We ran r2SCAN+rVV10 on C22H13F (space group P21) and found that its formation enthalpy is 0.0 eV atom⁻¹.
When Ta3Mo2Fe (space group P4/mmm) is calculated with r²SCAN, the d ln M/d ln V is 3.12 and the bulk modulus (K) is 224 GPa.
When ScTi5Rh6 (space group Cmmm) is calculated with r²SCAN, the electric field gradient Vzz at Sc is -1.51 ×10²¹ V/m², the ηQ(Sc) is 0.24, the magnitude of CQ(Sc) is 8.03 MHz and the position of the highest-frequency peak in the scandium NQR spectrum is 1.71 MHz.
We ran r²SCAN on SrPd6Ga4 (space group P-6m2) and found that its shear modulus is 46.6 GPa, its elastic modulus (E) is 125 GPa, its Poisson's ratio (μ) is 0.34, its ρ_calc is 9.09 g cm⁻³, its bulk modulus (K) is 129 GPa and its universal anisotropy index A^U is 0.11.
We ran r2SCAN+rVV10 on (NH4)4(HTeOF3)(HTeSO5F3)(SO4) (space group P1) and found that its volume per atom is 10 Å3/atom.
When Zr4PdAu (space group P4/mmm) is calculated with r²SCAN, the B0 is 128 GPa.
When Rb2CrCl5·H2O (space group Pnma) is calculated with r2SCAN+U, the elastic tensor component C11 is 26.2 GPa, the elastic tensor component C12 is 12.2 GPa, the elastic tensor component C13 is 9.0 GPa, the elastic tensor component C22 is 29.6 GPa, the elastic tensor component C23 is 15.2 GPa and the elastic tensor component C33 is 13.5 GPa.
When YSc2ZnC (space group P4/mmm) is calculated with r²SCAN, the shear modulus is 65.9 GPa, the elastic modulus (E) is 159 GPa, the Poisson's ratio (μ) is 0.21, the ρ_calc is 4.29 g cm⁻³, the bulk modulus (K) is 90.4 GPa and the universal anisotropy index A^U is 0.11.
When Tl5MnBr8 (space group C2) is calculated with r2SCAN+U+rVV10, the Tl 6s PDOS per atom integrated over occupied states is 1.9, the Tl 6s-band center vs. VBM (occupied states) is -3.70 eV, the Tl 6p PDOS per atom integrated over occupied states is 0.9, the Mn 3d PDOS per atom integrated over occupied states is 5.2, the Mn 3d-band center vs. VBM (occupied states) is -3.47 eV and the Br 4p PDOS per atom integrated over occupied states is 5.4.
We ran r2SCAN+rVV10 on La4Sb2O (space group P21/m) and found that its ⟨q_Bader⟩(La) is 1.26 e, its ⟨q_Bader⟩(Sb) is -1.82 e and its ⟨q_Bader⟩(O) is -1.39 e.
We ran r2SCAN shifted to the HSE06 gap + SOC on Na5I4Cl (space group I4/mmm) and found that its direct absorption onset at α = 1 μm⁻¹ is 4.52 eV, its calculated onset energy in excess of the band gap Eg is 0.08 eV, its direct absorption onset at α = 10 μm⁻¹ is 5.81 eV, its absorption coefficient at 589 nm from direct transitions is 0.00 per μm and its η_max of an ideal 0.5 μm thick solar cell (direct transitions only) is 0.0 %.
When SrAu8Al4 (space group I4/mmm) is calculated with r²SCAN, the ρλ figure of merit along the worst transport axis is 15.2 ×10⁻¹⁶ Ω m².
When Ti4IrS8 (space group C2/m) is calculated with r²SCAN, the formation enthalpy is -1.4 eV atom⁻¹.
We ran r²SCAN on YCu2GeSi (space group I4mm) and found that its ρλ figure of merit along the worst transport axis is 17.9 ×10⁻¹⁶ Ω m².
We ran HSE on GdPoCl (space group P4/nmm) and found that its calculated smallest direct gap is 0.89 eV.
When Ni2Al (space group C2/m) is calculated with r²SCAN, the bare plasma frequency ωpl is 4.71 eV, the RMS Fermi velocity is 4.72 ×10⁵ m/s, the electrical resistivity times electron MFP is 11.0 ×10⁻¹⁶ Ω m², the minimum unscreened plasma frequency is 3.05 eV, the largest principal plasma frequency is 6.17 eV and the product of resistivity and electron mean free path along the most favourable axis is 6.78 ×10⁻¹⁶ Ω m².
When C2H9AgN2O2 (space group P21/c) is calculated with HSE, the calculated band gap Eg is 4.5 eV.
When LiCuZn6 (space group Pmm2) is calculated with r²SCAN, the CIE 1976 lightness is 83, the CIELAB red-green coordinate a* is -5, the CIELAB b* is -8 and the chroma (C*ab) is 10.
When Fr3PbHg2F9 (space group P-3m1) is calculated with r²SCAN, the m*_DOS (electrons) is 0.46 m0, the CB effective density of states at 300 K is 7.8e+18 per cm³, the energy separation between the two lowest conduction bands is 2.48 eV, the effective hole mass is 0.83 m0, the hole density-of-states effective mass is 1.3 m0 and the effective valence band density of states (300 K) is 3.7e+19 per cm³.
When La3Cu4Ge4 (space group Immm) is calculated with r²SCAN, the average Bader volume of La is 21.4 Å3, the average Bader volume of Cu is 15.6 Å3 and the average Bader volume of Ge is 22.8 Å3.
We ran r²SCAN on Sc5Ru4Pt (space group P4/mmm) and found that its shear modulus is 60.3 GPa, its elastic modulus (E) is 160 GPa, its Poisson's ratio (μ) is 0.33, its ρ_calc is 8.29 g cm⁻³, its bulk modulus (K) is 153 GPa and its universal anisotropy index A^U is 0.28.
We ran r²SCAN on Sc5Sn3S (space group P63/mcm) and found that its average interband dielectric loss factor ε″ over the 800–2500 nm band is 26.
We ran r²SCAN on Sc2ZrRu5B2 (space group P4/mbm) and found that its CIE 1976 lightness is 73, its CIELAB red-green coordinate a* is -3, its CIELAB b* is -5 and its chroma (C*ab) is 6.
When Ca4Cu3Zn2P5 (space group P63/mmc) is calculated with r²SCAN, the elastic tensor component C11 is 187 GPa, the elastic tensor component C12 is 45.9 GPa, the elastic tensor component C13 is 35.5 GPa, the elastic tensor component C33 is 118 GPa and the elastic tensor component C44 is 43.4 GPa.
We ran r2SCAN+U on CrVO4 (space group P2/c) and found that its m*_DOS (electrons) is 1.5 m0, its CB effective density of states at 300 K is 4.5e+19 per cm³, its energy offset of the next same-spin conduction band is 0.08 eV, its effective hole mass is 5.1 m0, its hole density-of-states effective mass is 11 m0 and its effective valence band density of states (300 K) is 8.6e+20 per cm³.
We ran HSE on Sr8Co3N8 (space group C2/m) and found that its calculated band gap Eg is 1.4 eV.
We ran r2SCAN+rVV10 on C11H12O6 (space group P-1) and found that its H–O nearest-neighbor distance is 1.01 Å, its C–H nearest-neighbor distance is 1.08 Å, its C–O nearest-neighbor distance is 1.23 Å and its nearest-neighbour C–C distance is 1.38 Å.
We ran r2SCAN shifted to the HSE06 gap + SOC on RbPbInCl4 (space group I4mm) and found that its calculated onset energy in excess of the band gap Eg is 0.00 eV, its direct absorption onset at α = 10 μm⁻¹ is 3.71 eV, its absorption coefficient at 589 nm from direct transitions is 0.00 per μm and its η_max of an ideal 0.5 μm thick solar cell (direct transitions only) is 12.8 %.
We ran r²SCAN on Li2ClF (space group P4/nmm) and found that its Li–F nearest-neighbor distance is 1.92 Å and its Li–Cl nearest-neighbor distance is 2.53 Å.
We ran r2SCAN+rVV10 on La5BiSe4 (space group Immm) and found that its elastic tensor component C44 is 19.3 GPa, its elastic tensor component C55 is 77.8 GPa and its elastic tensor component C66 is 18.7 GPa.
We ran r²SCAN on RbH2BrF8 (space group C2/m) and found that its band gap Eg neglecting spin-orbit coupling (r2SCAN) is 4.11 eV.
When CaCu2O2 (space group I41/amd) is calculated with r²SCAN, the hydrostatic pressure coefficient of the energy gap is -48.6 meV/GPa, the calculated ∂Eg/∂(ln V) is 3.79 eV, the calculated change in the smallest direct energy gap per unit volumetric strain is 3.79 eV and the bulk modulus (K) is 77.9 GPa.